formula  symmetry  theory  ε′(633 nm)  imaginary part of the relative permittivity at 633 nm
TmZn12  #139  r²SCAN  3.0  34